First-principles data

Task: estimate the r2SCAN meta-GGA result for triclinic Sc(NH₃)Cl₃ (P1̄).
Answer: mass per unit volume 2.00 g/cm^3, formation energy with respect to competing phases -7 meV per atom and cohesive energy Ec 3.94 eV per atom

Q: What does r2SCAN meta-GGA give for hexagonal Mg₂IrSn (P6₃/mmc)?
A: The mass per unit volume is 7.79 g/cm^3, the formation energy with respect to competing phases is -93 meV per atom, the cohesive energy Ec is 3.90 eV per atom and the total density of states (TDOS) at EF is 0.37 per eV per atom.

Task: estimate the r2SCAN meta-GGA result for tetragonal Hf₄MnZn₃ (P4/mmm).
Answer: mass per unit volume 11.70 g/cm^3, formation energy with respect to competing phases 16 meV per atom, cohesive energy Ec 4.38 eV per atom and total density of states (TDOS) at EF 0.36 per eV per atom

Q: What does GGA-PBEsol give for hexagonal Hf₃Ta₂Ge₃ (P6₃/mcm)?
A: The mass per unit volume is 13.10 g/cm^3, the formation energy with respect to competing phases is 10 meV per atom and the total density of states (TDOS) at EF is 0.58 per eV per atom.